First-principles data

amorphous Te0.56Ge0.23Sb0.11Ag0.1 by r2SCAN+rVV10 (remark: a learned potential made the glass; its conductivities tend to be high) → k_min(300 K) in the Cahill-Pohl model 0.28 W m-1 K-1, Cahill-Pohl minimum thermal conductivity at high temperature 0.28 W m-1 K-1, longitudinal speed of sound 2.45 km/s, shear-wave velocity V_S 1.28 km/s
amorphous Se0.39Ge0.29Sb0.19Si0.13 by r2SCAN+rVV10 (remark: a learned potential made the glass; its conductivities tend to be high) → k_min(300 K) in the Cahill-Pohl model 0.36 W m-1 K-1, Cahill-Pohl minimum thermal conductivity at high temperature 0.37 W m-1 K-1, longitudinal speed of sound 2.86 km/s, shear-wave velocity V_S 1.62 km/s
amorphous Ta0.69Al0.26Ga0.05O2.19 by r2SCAN+rVV10 (remark: a learned potential made the glass) → k_min(300 K) in the Cahill-Pohl model 0.83 W m-1 K-1, Cahill-Pohl minimum thermal conductivity at high temperature 0.91 W m-1 K-1, longitudinal speed of sound 4.41 km/s, shear-wave velocity V_S 2.41 km/s
amorphous InSnOx (In:Sn = 90:10) by r2SCAN+rVV10 (remark: a learned potential made the glass) → k_min(300 K) in the Cahill-Pohl model 0.89 W m-1 K-1, Cahill-Pohl minimum thermal conductivity at high temperature 0.99 W m-1 K-1, longitudinal speed of sound 4.97 km/s, shear-wave velocity V_S 2.48 km/s
amorphous Te0.44As0.3Ge0.26 by r2SCAN+rVV10 (remark: a learned potential made the glass; its conductivities tend to be high) → k_min(300 K) in the Cahill-Pohl model 0.29 W m-1 K-1, Cahill-Pohl minimum thermal conductivity at high temperature 0.29 W m-1 K-1, longitudinal speed of sound 2.44 km/s, shear-wave velocity V_S 1.36 km/s
amorphous S0.44Te0.32Sb0.15Ge0.09 by r2SCAN+rVV10 (remark: a learned potential made the glass; its conductivities tend to be high) → k_min(300 K) in the Cahill-Pohl model 0.29 W m-1 K-1, Cahill-Pohl minimum thermal conductivity at high temperature 0.29 W m-1 K-1, longitudinal speed of sound 2.44 km/s, shear-wave velocity V_S 1.32 km/s
amorphous As20Te53S27 by r2SCAN+rVV10 (remark: a learned potential made the glass; its conductivities tend to be high) → k_min(300 K) in the Cahill-Pohl model 0.26 W m-1 K-1, Cahill-Pohl minimum thermal conductivity at high temperature 0.26 W m-1 K-1, longitudinal speed of sound 2.24 km/s, shear-wave velocity V_S 1.23 km/s
amorphous Hf0.53Al0.19Nb0.17Zr0.11O1.99 by r2SCAN+rVV10 (remark: a learned potential made the glass) → k_min(300 K) in the Cahill-Pohl model 0.98 W m-1 K-1, Cahill-Pohl minimum thermal conductivity at high temperature 1.1 W m-1 K-1, longitudinal speed of sound 5.14 km/s, shear-wave velocity V_S 2.66 km/s
amorphous Hf0.6Al0.4O1.8 by r2SCAN+rVV10 (remark: a learned potential made the glass) → k_min(300 K) in the Cahill-Pohl model 1.0 W m-1 K-1, Cahill-Pohl minimum thermal conductivity at high temperature 1.2 W m-1 K-1, longitudinal speed of sound 5.37 km/s, shear-wave velocity V_S 2.82 km/s
amorphous Hf0.58Al0.42O1.79 by r2SCAN+rVV10 (remark: a learned potential made the glass) → k_min(300 K) in the Cahill-Pohl model 1.1 W m-1 K-1, Cahill-Pohl minimum thermal conductivity at high temperature 1.2 W m-1 K-1, longitudinal speed of sound 5.42 km/s, shear-wave velocity V_S 2.80 km/s
amorphous Al0.61Mg0.17P0.14Si0.08O1.6 by r2SCAN+rVV10 (remark: a learned potential made the glass) → k_min(300 K) in the Cahill-Pohl model 1.3 W m-1 K-1, Cahill-Pohl minimum thermal conductivity at high temperature 1.7 W m-1 K-1, longitudinal speed of sound 7.15 km/s, shear-wave velocity V_S 3.98 km/s
amorphous Ta0.66Nb0.18Zr0.11La0.05O2.4 by r2SCAN+rVV10 (remark: a learned potential made the glass) → k_min(300 K) in the Cahill-Pohl model 0.78 W m-1 K-1, Cahill-Pohl minimum thermal conductivity at high temperature 0.84 W m-1 K-1, longitudinal speed of sound 4.15 km/s, shear-wave velocity V_S 2.25 km/s